With PBEsol on HSE06 geometries, we obtain for a complex of Cr in an interstitial position and a substitutional In atom (Cr_i–In_Si) in c-Si (charge 0, spin 5/2, about C3v symmetry, nucleus: Si with 4 Si at 2.32 to 2.36 Å, 4.82 Å from the atom with the most spin, mean of 3 alike) a net spin on the atom (in its Voronoi cell) of 0.029 electrons.
With DFT-HSE06, we obtain for Ga on Si's site next to interstitial C in 4H-SiC (P63mc) (4H polytype, charge 0, spin 1/2, on the quasi-cubic site of Si, about Cs symmetry, nucleus: Si with 5 C at 1.84 to 1.98 Å, 1.97 Å from the atom with the most spin) a net spin on the atom (in its Voronoi cell) of 0.046 electrons, a net s spin on the atom (in its PAW sphere) of -0.004 electrons, a net p spin on the atom (in its PAW sphere) of -0.007 electrons and a net d spin on the atom (in its PAW sphere) of 0.032 electrons.
Calculations on a complex of a missing O atom and Zr replacing Hf (VO–ZrHf) in hafnium oxide HfO2 (Pca2_1, no. 29) (charge +1, spin 1/2, on the O site with 3 Hf at a mean 2.10 Å, about C1 symmetry, nucleus: Hf with 6 O at 2.03 to 2.18 Å, 3.88 Å from the atom with the most spin) with DD-PBE0 on HSE06 geometries (remark: the electron may be partly the host's own) yield a net spin on the atom (in its Voronoi cell) of 0.180 electrons.
Calculations on Al on Hf's site next to Si on Hf's site in HfZrO4 (Pc) (polar orthorhombic phase, Hf and Zr in alternate (001) planes, charge 0, spin 1/2, about C1 symmetry, nucleus: Si with 4 O at 1.67 to 1.70 Å, part of the defect, 2.86 Å from the atom with the most spin) with r2SCAN on HSE06 geometries (remark: a lower, rearranged state exists) yield a net spin on the atom (in its Voronoi cell) of -0.001 electrons.